{"compound": "fluorinated (-111) face of monoclinic-phase HfO2 carrying 18.3 fluorine atoms per square nanometer", "system": "Al atom (bonded to 2 C, and to F of the surface) of intact adsorbed AlEt3, coverage 0.76 per nm²", "method": "r2SCAN+rVV10", "remark": "the surface is metastable, as it has a lower form; partly dissociated, with a bond stretched by over 18%; a bond of the surface opens", "distance from Al to its nearest bonded C neighbour [angstrom]": 1.94, "max. Al-C bond distance [angstrom]": 1.95, "interatomic distance of the Al-F bond (adsorbate to substrate) [angstrom]": 1.83, "z coordinate relative to the highest non-hydrogen atom of the slab without adsorbate [angstrom]": 1.5}